Computed values

bare TiN(100) slab, bis(ethylcyclopentadienyl)ruthenium adsorbed on a full inhibitor layer of 2,2,6,6-tetramethyl-3,5-heptanedione (enol) (bound by Hthd → C11H19O2* + ½ H2; 1.7 per nm²), 1.78 nm² supercell by r2SCAN+rVV10 (remark: its electronic state is in doubt) -> shortest H···H distance between the molecule and an inhibitor 2.22 Å, height of the precursor Ru atom above the topmost heavy atom of the undisturbed layer 2.3 Å, Q_Bader(adsorbate) 0.01 e
hydroxylated m-HfO2(-111) (2.3 terminal OH/nm², 2.3 bridging OH/nm²), reaction O-H* + MoCl5 → O-MoCl4* + HCl (with that O pulled off the surface), supercell area 1.31 nm², p_gas = 10 Pa by transition-state theory on rev-vdW-DF2//r2SCAN+rVV10 (remark: not checked against measurements; other bonds change too; with estimated vibrations) -> −kB d ln k_des/d(1/T) of the gaseous product at 250 °C 0.31 eV, log10(k_des/s⁻¹) of the gaseous product at 250 °C 12.2
bare W(110) surface, (tert-butylimido)tris(dimethylamido)tantalum adsorbed on a full inhibitor layer of butanethiol (bound by BuSH → C4H9S* + ½ H2; 6.1 per nm²), less one molecule per cell,, supercell area 1.48 nm², p_gas = 10 Pa by transition-state theory on rev-vdW-DF2//r2SCAN+rVV10 (remark: not checked against measurements; the reference layer relaxed to a lower form; with estimated vibrations) -> log10 of the equilibrium fractional coverage by the intact molecule at 250 °C, ignoring reactions -10.8
amorphous SiO2 with 4.1 OH per nm², H2 adsorbed on a full inhibitor layer of CF3COOH (bound by CF3COOH + OH* → C2O2F3* + H2O; 3.4 per nm²), 1.45 nm² cell, gas at 10 Pa by transition-state theory on ωB97M-V//r2SCAN+rVV10 (remark: r2SCAN+rVV10 missed its lab check on layers' densities and losses; one patch of a glass that a learned potential made; the slab has a lower form) -> log10 of the equilibrium fractional coverage by the intact molecule at 250 °C, ignoring reactions -7.2
bare Ru(0001), reaction AlH3(NMe3) → AlH2(NMe3)* + H* (AlH3(NMe3) = trihydrido(trimethylamine)aluminium) at a full inhibitor layer of butanethiol (bound by BuSH → C4H9S* + ½ H2; 5.7 per nm²), less one molecule per cell,, 1.57 nm² cell by r2SCAN+rVV10 (remark: not checked against measurements; from a constrained structure, not a true saddle; other bonds change too; the top may be a constrained point on the way into the layer) -> energy of the transition state with respect to the separated reactants 0.02 eV, ΔETS, inhibited minus uninhibited surface, each at its best site 4.60 eV